We ran r2SCAN on zinc sulfate (ZnSO4) (space group Cmcm) and found that its ΔHf is -1.6 eV/atom. In the lab, ZnSO4 (Pnma) shows a formation enthalpy of -983 kJ/mol, or -1.7 eV/atom (298 K).

We ran r2SCAN on Ruddlesden-Popper Ba2ZrS4 and found that its ΔHf is -2.2 eV/atom.

We ran r2SCAN on Cu3Ga (space group P63/mmc) and found that its ΔHf is -0.1 eV/atom.

We ran r²SCAN+rVV10 on Hf3PbB (space group Pm-3m) and found that its ΔHf is -0.3 eV/atom.

We ran r2SCAN on nickel dioxide (NiO2) (space group Pnnm) and found that its ΔHf is -0.8 eV/atom.

When sodium bismuthate (NaBiO3) (space group R3c) is calculated with r2SCAN, the ΔHf is -1.2 eV/atom.

When cadmium iodide (CdI2) (space group R-3m) is calculated with r²SCAN+rVV10, the ΔHf is -0.7 eV/atom. When CdI2 (hexagonal) is measured, the formation enthalpy is -204.2 kJ/mol (298 K).

We ran r2SCAN on LaCuZnAs2 (space group P3m1) and found that its ΔHf is -0.8 eV/atom.

We ran PBE on BaNi2P2 (space group I4/mmm) and found that its ΔHf is -0.8 eV/atom.

We ran PBEsol on Tm2Ni4InGa (space group Pmm2) and found that its ΔHf is -0.5 eV/atom.

We ran r2SCAN on Lu2YPt (space group Pnma) and found that its ΔHf is -0.8 eV/atom.

We ran r²SCAN+rVV10 on Rb6Sr3P4S16 (space group I-4) (NM calculation) and found that its ΔHf is -1.3 eV/atom.

When Ba3Al2SiO8 (space group P3m1) is calculated with r2SCAN, the ΔHf is -3.2 eV/atom.

When Ba2Sr2Cu15 (space group R-3m) is calculated with PBE, the ΔHf is 0.0 eV/atom.

When Mg2Zr (space group P4/nmm) is calculated with r2SCAN, the ΔHf is 0.0 eV/atom.

When Heusler Au2HfIn is calculated with PBE, the ΔHf is -0.4 eV/atom.

When K2Zn2BeO4 (space group P-1) is calculated with r2SCAN, the ΔHf is -1.9 eV/atom.

We ran r2SCAN on Sn2TaO4Cl (space group P4/mmm) and found that its ΔHf is -1.9 eV/atom.

When Li4Re4O7SF16 (space group Pm) is calculated with r²SCAN+rVV10, the ΔHf is -2.4 eV/atom.

We ran r2SCAN on Nb30Al6Sn18O (space group P-62m) (NM calculation) and found that its ΔHf is -0.3 eV/atom.

When CaAl4 (space group Imma) is calculated with r2SCAN, the ΔHf is -0.2 eV/atom.

We ran r2SCAN on HoRuIrSi2 (space group P4/nmm) and found that its ΔHf is -1.1 eV/atom.

When MgNi2Ga (space group Fm-3m) is calculated with r2SCAN, the ΔHf is -0.3 eV/atom.

When Mg2Ga (space group I4/mcm) is calculated with r2SCAN, the ΔHf is -0.1 eV/atom. In the lab, Mg2Ga (P-62c) shows a formation enthalpy of -27.2 kJ/mol (derived from measured fusion and liquid mixing enthalpies, fusion and mixing calorimetry).